Computed values

With HSE06@PBE, we obtain for the (010) face of monoclinic Ge2N4Si (#11) (4.5 Å film) a conduction band minimum below the vacuum level of 5.09 eV.